With HSE06, we obtain for substitutional C on the N site (next to 3 Hf and 3 Zr) in rhombohedral HfZr2NbN4 (space group #166) (6.25% C doping) an electronic density of states near the Fermi level (within about 0.4 eV) of 0.242 states/eV per atom.

With PBEsol, we obtain for tetragonal W4Os8GaSn3 (space group #139) an electronic density of states near the Fermi level (within about 0.4 eV) of 0.720 states/eV per atom.

Calculations on a neutral Al antisite on the Pd site in tetragonal Ca3Pd4Al4 (space group #121) (33 atoms/cell) with r2SCAN yield an electronic density of states near the Fermi level (within about 0.4 eV) of 0.413 states/eV per atom.

Calculations on substitutional Na on the Si site in fluorite-type cobalt disilicide (space group #225) (1 in every 16 substituted) with HSE06 yield an electronic density of states near the Fermi level (within about 0.4 eV) of 0.301 states/eV per atom.

With HSE06, we obtain for the neutral O interstitial in orthorhombic Ge2Si5C (space group #38) (32 atoms/cell) an electronic density of states near the Fermi level (within about 0.4 eV) of 0.028 states/eV per atom.

With r2SCAN, we obtain for substitutional Br on the O site in B1 cadmium monoxide (1 in every 16 substituted) an electronic density of states near the Fermi level (within about 0.4 eV) of 0.038 states/eV per atom.

Calculations on a neutral missing Ba atom in orthorhombic Ba2Pd4ZnIn3 (space group #21) (30 atoms/cell) with BEEF-vdW yield an electronic density of states near the Fermi level (within about 0.4 eV) of 0.493 states/eV per atom.

With rev-vdW-DF2, we obtain for trigonal Ru9Ir7 (space group #156) an electronic density of states near the Fermi level (within about 0.4 eV) of 0.937 states/eV per atom.

With r2SCAN, we obtain for substitutional In on the Pd site in rhombohedral Ba8Pd3Cu (space group #166) (1 in every 6 substituted) an electronic density of states near the Fermi level (within about 0.4 eV) of 0.853 states/eV per atom.

With rVV10, we obtain for trigonal ordered PtSSe0.5Te0.5 (space group #156) an electronic density of states near the Fermi level (within about 0.4 eV) of 0.287 states/eV per atom.

With SOGGA, we obtain for Nb4WGe3 (space group C2/c) (remark: doubtful: the average over energy may be far from the value at the Fermi level itself, and can even change the other way) an electronic density of states near the Fermi level (within about 0.4 eV) of 0.555 states/eV per atom.

With PBEsol+U, we obtain for substitutional P on the N site (site 3 of 3) in hexagonal ordered W0.2Mo0.8N (space group #187) (1 in every 20 substituted) an electronic density of states near the Fermi level (within about 0.4 eV) of 0.535 states/eV per atom.